Calculated properties

We ran DFT (PBE) on trigonal Mg3S2Te (space group P3m1) and found that its V/N is 26.5 Å3/atom.